With HISS, we obtain for Mg2 Pb2 S5 Sn1 in R3m (+2.4% axial strain in the [0001] direction) a calculated lowest direct band-gap energy E_dir of 1.610 eV, a strain energy per atom of 3.517 meV per atom and a uniaxial stress σ (positive in tension) of 2.134 GPa.

Calculations on In2 Mg1 S3 Se1 in P1 with r²SCAN yield a lattice constant a of 5.691 Å, a unit-cell parameter b of 5.740 Å, a c of 6.895 Å, a density of 3.859 g/cm3, a mean nearest-neighbor separation of 2.482 Å and a distance from sulfur to the closest atom in its first coordination shell of 2.456 Å.

Calculations on Ga3 Hg3 I3 Se2 Te1 in P31m with PET-MAD-S 1.6+D3(BJ) (machine-learned potential) yield a V/N of 30.5 Å³/atom.

With LDA, we obtain for HgBiP in P3m1 a formation enthalpy of 0.11 eV atom⁻¹.

With r²SCAN, we obtain for RhP (rhodium monophosphide) in Pnma (in the unit cell of CoP) a mean density of states in a window of roughly ±0.2 eV centred on EF of 0.276 states/eV per atom.

Calculations on Be6 O1 Te5 in P31m with GGA-PBEsol yield a V/N of 18.8 Å³/atom.

Calculations on Fe8Co2AlSn in I4/mmm with PBEsol+DMFT yield a maximum PM-phase persistent d-shell moment of 2.358 μB and a largest instantaneous d-shell magnetic moment of 2.654 μB.

With MACE-MPA-0 (machine-learned potential), we obtain for Y3Ir2CuAl3 in P-62m a C44 of 61.81 GPa, a Poisson's ratio (Hill) of 0.312, a longitudinal sound velocity vl (polycrystalline) of 4.474 km/s, a polycrystalline transverse sound velocity of 2.336 km/s and a Debye temperature (elastic) of 290.6 K.

With GGA-PBEsol, we obtain for MoMn2Pt in P4/mmm a mean density of states in a window of roughly ±0.2 eV centred on EF of 0.813 states/eV per atom, an average Fermi velocity of 3.889 10⁵ m/s, a spin polarization ratio near the Fermi energy of -32.47 %, a shear modulus (VRH average) of 145.3 GPa, an isotropic Young's modulus in the Voigt–Reuss–Hill (VRH) scheme of 368.4 GPa and a C11 of 377.7 GPa.

Calculations on GePb3 in I-42d with MACE-MPA-0 (machine-learned potential) yield a shear modulus (VRH average) of 6.33 GPa, an isotropic Young's modulus in the Voigt–Reuss–Hill (VRH) scheme of 17.71 GPa, a C11 of 33.85 GPa, a C12 of 26.35 GPa, a C13 of 25.93 GPa and a C33 of 36.18 GPa.

Calculations on Ba3Au2Cd2As4 in P-3m1 with MACE-MPA-0 (machine-learned potential) yield a V/N of 28.2 Å³/atom.

Calculations on As1 La1 Pd2 Sb1 in Cmcm with GGA-PBEsol yield a formation enthalpy of -0.89 eV atom⁻¹.